compound; case; method; remark; ²⁹Si isotropic hf coupling (Axx + Ayy + Azz)/3 [MHz]; A_dip(²⁹Si) (A∥ = A_iso + 2A_dip) [MHz]
zircon-type hafnium silicate; manganese on the hafnium site, charge 0, spin 3/2, about C2v symmetry, nucleus: Si with 4 O at 1.60 to 1.64 Å, 2.66 Å from the atom with the most spin; r²SCAN on HSE06 geometries; the isotropic part lacks core polarization; -4.70; -1.00